Calculated properties

According to DFT-r2SCAN, hexagonal BaAu$_{4}$Zn$_{6}$ (No. 187) has a free-carrier plasma energy without interband screening of 5.37 eV, a smallest principal value of unscreened ħω_p of 4.58 eV, a lowest plasmon energy of 10.87 eV, a plasmonic quality factor −ε$_{1}$/ε$_{2}$ at 633 nm of 1.1, a percentage of solar radiation absorbed by an opaque slab of 23 % and a visible light transmittance of a 10 nm film of 25 %.
At the DFT-r2SCAN level, monoclinic Sc$_{6}$BiP$_{2}$Te$_{3}$ (No. 12) shows a free-carrier plasma energy without interband screening of 2.26 eV, a smallest principal value of unscreened ħω_p of 1.67 eV, a lowest plasmon energy of 16.68 eV, a percentage of solar radiation absorbed by an opaque slab of 60 %, a visible light transmittance of a 10 nm film of 41 % and a width of the energy range where the principal components of Re ε differ in sign of 0.22 eV.
At the r2SCAN+U level, trigonal Na$_{2}$RaCoV$_{2}$O$_{8}$ (No. 147) shows an average volume of sodium atoms by Bader partitioning of 8.6 Å^3, an average volume of radium atoms by Bader partitioning of 26.3 Å^3, an average volume of cobalt atoms by Bader partitioning of 9.0 Å^3, an average volume of vanadium atoms by Bader partitioning of 7.4 Å^3 and an average volume of oxygen atoms by Bader partitioning of 15.4 Å^3.
At the DFT-r2SCAN level, trigonal AcHgIO$_{6}$ (No. 149) shows a mean net atomic charge of Hg from Bader analysis of 1.12 e, a mean net atomic charge of Ac from Bader analysis of 2.44 e, a mean net atomic charge of I from Bader analysis of 3.64 e and a mean net atomic charge of O from Bader analysis of -1.20 e.
According to r2SCAN+rVV10, tetragonal Cs$_{2}$PdAuBr$_{6}$ (No. 139) has an interband imaginary permittivity ε″ at 3 eV of 0.85 and an interband imaginary permittivity ε″ at 5 eV of 0.73.
At the DFT-r2SCAN level, LiZrO(PO4) (C2/c) shows a cell volume per atom of 12.6 Å^3/atom.
At the DFT-r2SCAN level, trigonal NiAuSi$_{2}$ (No. 164) shows a ΔH$_{f}$ of -0.20 eV per atom.
At the DFT-r2SCAN level, La4Pd12Zn (Im-3m) shows a bulk modulus K of 120 GPa.
At the DFT-r2SCAN level, Sr2Ir2Sn (C2/c) shows a CIELAB lightness of 73, a color coordinate a* of 0.00, a color parameter b* of 0.00 and a CIELAB chroma C* of 0.00.
At the r2SCAN+rVV10 shifted to the HSE06 gap level, triclinic C$_{18}$H$_{34}$B$_{2}$FeN$_{2}$ (No. 2) shows a refractive index at 589 nm for light polarized at 21° to a of 1.65, a RI at 589 nm (vibration direction 39° from b) of 1.66 and a refractive index n for 589 nm light polarised at 10° to the c axis of 1.73.
According to r2SCAN+rVV10, Bi2ZnSe4 (C2/m) has an electron band mass of 0.27 mₑ.
According to DFT-r2SCAN, Cs3GeF7 (P4/mbm) has an electron density-of-states effective mass of 0.56 mₑ, a conduction band effective density of states N$_{c}$ at 300 K of 1.1e+19 cm^-3, a gap to the next-higher conduction band of 1.10 eV, a hole eff. mass of 3.1 mₑ, a valence band DOS mass of 16 mₑ and an effective density of states in the valence band at 300 K of 1.6e+21 cm^-3.